tetragonal AuCuCs2I6 in I4/mmm | SOGGA11 | V/N: 66.7 Å³ per atom